Q: What does r2SCAN molecular dynamics give for the recoil ejection of Cl from the surface of H-terminated Si(111) (initially one H per surface Si) with 2.6 H atoms per nm² replaced by Cl (outermost Cl atom with 1 Cl-Si bond to the surface, recoil along the outward surface normal, 1.15 nm² cell, 0 K) (remark: this method missed its lab check on differences between elements' cohesive energies)?
A: The threshold energy for recoil ejection is 4.80 eV and the ratio of the threshold recoil energy Tth to the fixed-atom removal energy E_rem is 1.16.

Task: estimate the r2SCAN molecular dynamics result for the recoil ejection of O from the surface of bare monoclinic HfO2(-111) (kick 25° from the outward normal at a random open azimuth to the O atom, which has 2 O-Hf bonds to the surface and is outermost, 1.31 nm² cell at 0 K) (remark: not checked against measurements).
Answer: threshold energy for recoil ejection 10.9 eV and ratio of the threshold recoil energy Tth to the fixed-atom removal energy E_rem 1.11

Task: estimate the r2SCAN molecular dynamics result for the recoil ejection of Cl from the surface of β-Si3N4(0001) with 6.0 Cl and 6.0 NH per nm² (kick along the outward normal to the Cl atom, which has 1 Cl-Si bond to the surface and is outermost, 1.50 nm² cell at 0 K) (remark: not checked against measurements; the fragment may still share charge with the slab where its flight was stopped).
Answer: threshold energy for recoil ejection 5.58 eV and ratio of the threshold recoil energy Tth to the fixed-atom removal energy E_rem 1.15

Task: estimate the r2SCAN molecular dynamics result for the recoil ejection of Cl from the surface of initially bare Cu(110), then modified (added Cl: 1.4 per nm²) (kick along the outward normal to the Cl atom, which has 2 Cl-Cu bonds to the surface and is outermost, 0.72 nm² cell at 0 K) (remark: this method missed its lab check on differences between elements' cohesive energies; the fragment may still share charge with the slab where its flight was stopped).
Answer: threshold energy for recoil ejection 3.89 eV and ratio of the threshold recoil energy Tth to the fixed-atom removal energy E_rem 1.04

Q: What does r2SCAN molecular dynamics give for the recoil ejection of GeCl from the surface of Cl-terminated Si₀.₅Ge₀.₅(100)-(2×1) (one Cl per dimer atom) (kick 25° from the outward normal at a random open azimuth to the group GeCl as a whole, which has 2 Ge-Ge and 1 Ge-Si bonds to the surface and whose Ge lies 2.05 Å below the highest atom, 1.22 nm² cell at 0 K) (remark: not checked against measurements; the threshold for a recoil of one of its atoms alone could be quite different)?
A: The threshold energy for recoil ejection is 6.84 eV and the ratio of the threshold recoil energy Tth to the fixed-atom removal energy E_rem is 1.35.

Task: estimate the r2SCAN molecular dynamics result for the recoil ejection of F from the surface of rearranged form of amorphous SiO2 with OH, then modified (added HF: 0.7 per nm²) (F bonded to 1 surface Si atom and 1.47 Å lower than the highest atom, initial velocity along the outward normal, 1.45 nm² supercell, T = 0 K) (remark: not checked against measurements; a learned potential made the glass).
Answer: threshold energy for recoil ejection 8.71 eV and ratio of the threshold recoil energy Tth to the fixed-atom removal energy E_rem 1.23